With DFT (r2SCAN), we obtain for the (10-10) surface of MgPd3Cu2 (P-3m1) (11.1 Å film) an average nearest-neighbor distance of 2.557 Å, a slab thickness between the outermost nuclei of 9.678 Å and a shortest interatomic contact of 2.512 Å.
With DFT (PBEsol), we obtain for the (110) surface of Sc4ZrRh5 (P4/mmm) (6.8 Å film) a surface energy per unit area of 1.8 J m⁻².
With DFT (r2SCAN), we obtain for In<sub>Mg</sub> in MgAg<sub>2</sub>TeSe<sub>4</sub> (No. 74) (1 out of 4) a ΔE<sub>sub</sub> of 1.1 eV.
Calculations on Cu<sub>Ni</sub> in RhNiSi<sub>2</sub> (No. 99) (1 out of 8) with HSE03 yield a DOS within ~0.4 eV of E<sub>F</sub> of 0.240 states/eV per atom.